Simulation summary

| Compound | Symmetry | Case | Functional | Remark | Result |
|---|---|---|---|---|---|
| the reaction Ti(cyclo[CCHCHCHCHCH])* → Ti* + cyclo[CCHCHCHCHCH]* on Al-terminated Al3Ti(110) | - | - | harmonic transition-state theory on r2SCAN+rVV10//rev-vdW-DF2 | the same calculation in rev-vdW-DF2 missed its lab check on barriers; may include the slab's own magnetism; the saddle has no imaginary mode on a rigid slab; the program warned about an electronic state | log10 of the forward rate constant in s⁻¹ (200 °C) -6.8; log10 of the forward rate constant in s⁻¹ (300 °C) -3.2; log10 of the forward rate constant in s⁻¹ (400 °C) -0.7 |
| clean InP(110) | - | surface In atom (bonded to 3 P, and to Br of the adsorbate; 0.2 Å below the adsorbate-free surface's top heavy atom) beside reacted HBr (split into Br (on In) and H (on P)), coverage 0.68 × 10¹⁴ cm⁻² | PBEsol ΔSCF on r2SCAN+rVV10 geometries | its lab check passed, but had no case like this; other products may be lower | core-level In 3d5/2 binding-energy shift (relative to the substrate's own line) -0.28 eV |
| aqueous Si–Ge scission in a SiH2(GeH3)-GeH3 cluster used to model SiGe (H2O as the attacking species, ethylenediamine as the promoter) | - | microsolvated by 3 extra waters, 1 mol/L etchant, associative route | LC-ωPBE-D3(BJ)/SMD//B3LYP-D4 | this method missed its lab check; no saddle was found, so a constrained structure stands in for it | Gibbs energy of the second transition state relative to the separated reactants (Si-Ge breaks, 25 °C) 73.6 kJ/mol |
| O ingress at the Si-terminated (111) face of NiSi2 | - | O areal density 2.0 nm⁻², initial state: most stable surface site, final state: most stable subsurface site no deeper than 2.58 Å | BEEF-vdW + harmonic transition-state theory on rescaled rev-vdW-DF2 geometries and vibrations | not checked against measurements | log10 of the rate constant in s⁻¹ (200 °C) -7.2; log10 of the rate constant in s⁻¹ (300 °C) -3.8; log10 of the rate constant in s⁻¹ (400 °C) -1.3 |
| RuCp2 adsorbed on bare β-Si3N4(0001) | - | 0.67 intact molecules per nm² | HSE06-D3//r2SCAN+rVV10 | not checked against measurements; partly dissociated, with a bond stretched by over 18%; the surface is metastable, as it has a lower form | adsorption energy (negative if bound) -2.76 eV |
| MoO2Br2_ads + H_ads → MoO2Br_ads + HBr_ads on the Si termination of hexagonal MoSi2(10-11) | - | - | r2SCAN+rVV10//rev-vdW-DF2 | this method puts whole depositions too far uphill | reaction energy (each species adsorbed separately) 1.31 eV |
| CH3CH(CH2)OH(ads) → CH3C(CH2)OH(ads) + H(ads) on the Co(0001) surface | - | - | optB88-vdW//rev-vdW-DF2 | not checked against measurements | reaction energy (each species adsorbed separately) -0.34 eV |
| freestanding HfO2 membrane with (111) faces and 5 cation layers, derived from the monoclinic P21/c polymorph | - | with 1 × (2 N in place of 3 O) per side per cell, in-plane cell area 49 Å² | r2SCAN+rVV10 | not checked against measurements | mean cation Bader charge in cation layer 1 (counted from the surface, mean of both faces) 2.53 e; mean cation Bader charge in cation layer 2 (counted from the surface, mean of both faces) 2.63 e; mean cation Bader charge in cation layer 3 (counted from the surface, mean of both faces) 2.65 e |
| gas-phase dissociative ionization e⁻ + Ir(acac) → Ir⁺ + acac + 2 e⁻ | - | acac: acetylacetonato | PBE0-D3(BJ)//ωB97X-D3(BJ) | not checked against measurements; includes a large, rough spin-orbit shift; a ground state's spin is unsure | thermochemical threshold energy at 0 K 12.00 eV |
| an N dangling bond (backed by three Ga) near the interface of SiO2 on the polar faces of GaN | - | 1.0 Å into the GaN from interface 2, the N face, (000-1), of GaN against SiO2, total charge 0, reaction: among the atoms of N-H + H′2, a step that breaks H-H and forms N-H and Si-H | HSE06 + transition-state theory with a kT/h prefactor | one path at one site in one model; a more direct path may be much lower; not checked against measurements | log10 of the zero-point-corrected forward rate per second (at 125 °C) 2.8; log10 of the zero-point-corrected forward rate per second (at 400 °C) 7.1; log10 of the zero-point-corrected reverse rate per second (at 125 °C) 4.6; log10 of the zero-point-corrected reverse rate per second (at 400 °C) 8.2 |
| gaseous GeCl3(StBu)⁺ | - | doublet, cation of: (tert-butanethiolato)trichlorogermane | ωB97X-D3(BJ) | - | Hirshfeld charge on the Ge atom 0.44 e; Hirshfeld charge on each Cl atom -0.02 e; Hirshfeld charge on the tert-butanethiolato ligand 0.63 e; Hirshfeld spin population on the Ge atom 0.03; Hirshfeld spin population on each Cl atom 0.00; Hirshfeld spin population on the tert-butanethiolato ligand 0.94 |
| single gas-phase pair of neutral P and Tl atoms | - | lowest potential curve found, separated-atom asymptote set to zero | scalar-relativistic r2SCAN | not checked against measurements | interaction energy (0.6 Å apart) 993.0 eV; interaction energy (0.7 Å apart) 597.8 eV; interaction energy (0.8 Å apart) 364.4 eV; interaction energy (0.9 Å apart) 223.7 eV |
| gas-phase reaction Y(NEt2)3 → YH(NEt2)2 + EtN=CHMe | - | - | transition-state theory on r2SCAN-D4//PBE0-D3(BJ) | not checked against measurements; the saddle lies below the separated products | log10 of the high-pressure rate constant in s⁻¹ (200 °C) 0.4; log10 of the high-pressure rate constant in s⁻¹ (300 °C) 4.1; log10 of the high-pressure rate constant in s⁻¹ (400 °C) 6.4 |
| charge-compensated Sr-doped tetragonal Hf0.5Zr0.5O2 (P42/nmc) with Sr on 6.25% of cation sites and vacancies on 3.12% of O sites | - | cell and ions relaxed to zero stress, single Hf15Zr15Sr2O62 SQS cell | r²SCAN | the same calculation in r2SCAN+rVV10 missed its lab check; the tetragonal cell is distorted, and is tetragonal only on average | energy relative to the polar Pca21 phase -18.7 meV per formula unit |
| wurtzite GaN | P63mc | Si on N's site, charge -1, C3v symmetry, local vibrational mode: the 2nd highest of 2, in a phonon gap | HSE06 at r2SCAN's lattice | its lab check passed, but had no case like this | harmonic wavenumber 513 cm-1 |
| an O vacancy holding one H in amorphous In-Zn oxide (In:Zn = 1:5) | - | mean over sites | HISS + transition-state theory with r2SCAN prefactors | a learned potential made the glass; not checked against measurements; in r2SCAN it would probably ionise first at some sites | log10 of the lowest-barrier hop's rate per second (charge +1, from H on metal to a hydroxyl, at 100 °C) -6.7; log10 of the lowest-barrier hop's rate per second (charge +1, from H on metal to a hydroxyl, at 250 °C) -1.0; log10 of the lowest-barrier hop's rate per second (charge +1, from H on metal to a hydroxyl, at 400 °C) 2.2 |
| zinc-blende GaP | F-43m | O on P's site, net spin 1 μB at charge 0 and 0 μB at charge -1 | DD-r2SCAN + one-dimensional multiphonon theory with HSE06 coupling | one vibration describes it poorly; from an extrapolated curve; other routes probably dominate; such values missed their lab check badly, and real capture can be far faster | direct multiphonon capture cross-section at 300 K (hole capture at charge -1) 3.2e-16 cm² |
| shorted MIM capacitor with a wurtzite Al0.67Sc0.33N(0001) dielectric and Mo(110) electrodes | - | thickness 10 cation layers, zigzag-chain ordering of the minority cation, bcc-Mo strained to the film's in-plane lattice, single domain, abrupt interfaces | PBEsol with a finer k-mesh on r2SCAN+rVV10 geometries | the same calculation in r2SCAN+rVV10 missed its lab check; includes any change in the interface's bonding | change in the electron barrier on polarization switching (pointing away from the electrode minus toward it) -0.36 eV |
| amorphous InGaZnO4 | - | O atom (bonded to 2 In, 1 Ga and 1 Zn; 2.95 Å from the defect) at interstitial H (charge -1; as H on metal; nearest metals Zn at 1.6 Å, Zn at 1.8 Å, Ga at 2.6 Å, Zn at 2.7 Å and In at 3.2 Å) | LAK on r2SCAN geometries | such values missed their lab check; a learned potential made the glass; usually not the lowest form at this charge | quadrupole coupling C_Q of ¹⁷O 1.74 MHz |
| Lu-doped rocksalt GaN with 50% of the cation sites substituted | - | cell and ions relaxed to zero stress, single Ga24Lu24N48 SQS cell | HSE06 on r2SCAN+rVV10 geometries | the same calculation in r2SCAN+rVV10 missed its lab check | energy relative to the wurtzite phase 286.6 meV per formula unit |
| bcc Mo Σ9(114)[1-10] symmetric tilt grain boundary containing interstitial O | - | areal density of 1 O per 0.21 nm² of interface, extension normal to the interface at 0 K, in-plane cell vectors frozen, 36-site bicrystal, minimum width 4.5 Å, interfaces 14 Å apart, strain relative to the O-free bicrystal length, tensile stress positive | GGA-PBEsol | - | normal stress (at 0% strain) -7.0 GPa; normal stress (at 3% strain) 5.1 GPa; normal stress (at 6% strain) 15.1 GPa; normal stress (at 9% strain) 22.7 GPa; normal stress (at 9.75% strain) 24.1 GPa; normal stress (at 10.5% strain) 21.2 GPa |
| beta-CSi | - | F_C center, q = +1, F relaxed off-site, no electron–phonon scattering, defect density 1e20 cm⁻³ | r2SCAN + T-matrix and Boltzmann transport | this method missed its lab check on dopants that give free carriers; the defect's scattering is probably a little low; may not be converged in the phonon mesh; its structure depends on the supercell's size | lattice thermal conductivity at 300 K (with only the defect's force-constant change) 214 W/(m K) |
| KAu4In2 | I4/mcm | r2SCAN structure | PBEsol + Boltzmann transport with a constant mean free path | not checked against measurements | transverse orbital magnetoresistance Δρ/ρ (averaged over three axes, with field times mean free path at 100 T nm) 7.8 %; transverse orbital magnetoresistance Δρ/ρ (averaged over three axes, with field times mean free path at 1000 T nm) 110 %; longitudinal orbital magnetoresistance Δρ/ρ (averaged over three axes, with field times mean free path at 100 T nm) 4.5 %; longitudinal orbital magnetoresistance Δρ/ρ (averaged over three axes, with field times mean free path at 1000 T nm) 48 % |
| tetragonal Ba2Nb5O9 | P4/mmm | cell and coordinates from the r²SCAN meta-GGA | LAK + Boltzmann transport with a constant mean free path | not checked against measurements | transverse orbital magnetoresistance Δρ/ρ (averaged over three axes, with field times mean free path at 100 T nm) 0.68 %; transverse orbital magnetoresistance Δρ/ρ (averaged over three axes, with field times mean free path at 1000 T nm) 51 %; longitudinal orbital magnetoresistance Δρ/ρ (averaged over three axes, with field times mean free path at 100 T nm) 0.024 %; longitudinal orbital magnetoresistance Δρ/ρ (averaged over three axes, with field times mean free path at 1000 T nm) 0.27 % |